First-principles data

## Li2CuSb [F-43m, no. 216], -1% biaxial strain in the (001) plane
PET-MAD-S 1.6+D3(BJ) (machine-learned potential) results
lowest optical-branch frequency at the BZ center (negative for an imaginary mode): 138.4 1/cm

## Pt2TlZn [P4/mmm, no. 123]
DFT (PBEsol) results
ρ: 16.85 g/cc
nearest-neighbor distance averaged over all atoms: 2.713 Å
lattice constant a: 2.980 Å
unit-cell parameter c: 7.325 Å
mean Tl-site bond distance (CN = 12): 2.973 Å